Simulation summary

## amorphous SiO2 with 4.1 OH per nm², reaction C5H9O2* + H2O → tBuCOOH + OH* at a full inhibitor layer of pivalic acid (bound by tBuCOOH + OH* → C5H9O2* + H2O; 2.8 per nm²), 1.45 nm² cell
r²SCAN+rVV10 results
remark: one patch of a glass that a learned potential made; the slab has a lower form
newly formed O-Si bond length in the product: 1.62 Å